compound	case	theory	remark	total reaction energy of the layer divided by its number of molecules [eV]
a-HfO₂ slab with 6.7 surface OH per nm²	full inhibitor layer of CF3C2H4SH (bound by CF3C2H4SH + OH* → C3H4SF3* + H2O), 1.19 nm² slab cell, inhibitor loading 3.3 molecules/nm²	ωB97M-V//r2SCAN+rVV10	r2SCAN+rVV10 missed its lab check on layers' densities and losses; one patch of a glass that a learned potential made	-0.18
TiN (100), bare	full inhibitor layer of acetone (bound by acetone → C3H5O* + ½ H2), 1.78 nm² slab cell, inhibitor loading 3.4 molecules/nm²	r2SCAN+rVV10	this method missed its lab check on layers' densities and losses	-1.39